* MgB2O4 (magnesium metaborate) (space group C2/c): r²SCAN K0 166 GPa
* KRuAsO6 (space group P312): r²SCAN shifted to the HSE06 gap refractive index extrapolated to infinite wavelength 2.43, ε∞ 5.91, real part of the complex refractive index at 589 nm 2.51, long-wavelength birefringence 0.568, optical anisotropy Δn (589 nm) 0.598, E_onset (direct absorption, α = 1/μm) 1.62 eV
* AgNbF6 (space group P-31c): r²SCAN theoretical E_gap 3.02 eV
* Ba2AuSb3 (space group Fmmm): r²SCAN+rVV10 average QTAIM charge of Ba 1.33 e, average QTAIM charge of Au -0.87 e, average QTAIM charge of Sb -0.60 e
* CrMnNi14 (space group P4/mmm): r²SCAN atomic volume 10.9 Å3/atom
* PbTaS2 (space group P63/mmc): r²SCAN real part of the dielectric constant at a wavelength of 633 nm 2.8, imaginary permittivity ε″ at 633 nm 8.5
* Sr3CoNbO7 (space group P1): r²SCAN+U spacing between the uppermost valence band and the next one of like spin 0.00 eV
* Sc2CoNiAl4 (space group Amm2): r²SCAN N(EF) 0.59 per eV per atom
* BiInCl4 (space group C2/c): r²SCAN with spin–orbit coupling spin splitting ΔEVB 0.00 meV, VB spin-splitting coefficient α 0.00 eV Å, CB spin splitting 0.00 meV, SOC-induced spin-splitting parameter α (conduction band) 0.00 eV Å
* Sr2Sn3Bi3 (space group P-62m): r²SCAN+rVV10 distance between nearest tin atoms 3.03 Å, distance between the nearest tin and bismuth atoms 3.25 Å, distance between the nearest strontium and tin atoms 3.43 Å
* CaCu6As4 (space group I4/mmm): r²SCAN N(EF) 0.30 per eV per atom
* Rb4CoO4 (space group P-1): r²SCAN+U spacing between the uppermost valence band and the next one of like spin 0.00 eV
* La2Au2Sn (space group P4/mbm): r²SCAN La 5d projected DOS at the Fermi level (states/eV per La atom) 0.65, La 4f projected DOS at the Fermi level (states/eV per La atom) 0.093, Au 5d projected DOS at the Fermi level (states/eV per Au atom) 0.043, Sn 5s projected DOS at the Fermi level (states/eV per Sn atom) 0.031, Sn 5p projected DOS at the Fermi level (states/eV per Sn atom) 0.41
* YHfNi10 (space group Pmmm): r²SCAN formation energy -0.28 eV/atom
* BaV3O8 (space group P-1): r²SCAN+U bandgap pressure coefficient αP -16.8 meV/GPa, theoretical dE_g/d ln V 0.82 eV, theoretical hydrostatic deformation potential of the lowest direct gap (dE/d ln V) 1.14 eV, d ln μ/d ln V of the magnetic moment μ 0.15, hydrostatic bulk modulus 48.7 GPa
* Sr2Pd3Zn2 (space group C2/m): r²SCAN absorption cross section per particle volume (C_abs/V) for a small sphere immersed in water, 400 to 700 nm 27 μm²/μm³, absorption cross section per particle volume (C_abs/V) for a small sphere immersed in water, 700 to 1350 nm 7.5 μm²/μm³
* LaPd4Zn8 (space group I4/mmm): r²SCAN La 5d orbital occupancy per atom 2.7, normalized first moment of the occupied La 5d projected density of states about EF -2.56 eV, La 4f orbital occupancy per atom 0.2, normalized first moment of the occupied La 4f projected density of states about EF -2.31 eV, Pd 4d orbital occupancy per atom 9.5, normalized first moment of the occupied Pd 4d projected density of states about EF -3.43 eV
* CsLi2Cu2Br6 (space group P-1): r²SCAN+rVV10 distance between the nearest copper and bromine atoms 2.40 Å, distance between the nearest lithium and bromine atoms 2.57 Å, distance between the nearest cesium and bromine atoms 3.63 Å
* La3AuGe (space group P-1): r²SCAN formation energy -0.74 eV/atom
* Li8Sb2S (space group Immm): r²SCAN average QTAIM charge of Li 0.87 e, average QTAIM charge of Sb -2.54 e, average QTAIM charge of S -1.86 e
* C7H6BFO2 (space group P-1): r²SCAN+rVV10 B/G ratio 2.01, longitudinal acoustic velocity 3.58 km s⁻¹, transverse sound velocity 1.96 km s⁻¹, average sound velocity 2.19 km s⁻¹, Debye temperature 309 K, κ_min 0.94 W/m-K
* BaCu2Al3 (space group Cmcm): r²SCAN average volume of barium atoms by Bader partitioning 26.2 Å^3, average volume of copper atoms by Bader partitioning 20.8 Å^3, average volume of aluminum atoms by Bader partitioning 15.5 Å^3
* Na5CuO2(CO3) (space group Pmm2): r²SCAN theoretical E_gap 1.87 eV
* Ba5Ga4Te4S7 (space group Imm2): r²SCAN+rVV10 electron effective mass along the a axis 0.12 mₑ, effective electron mass in the c direction 0.63 mₑ, electron effective mass along b 1.2 mₑ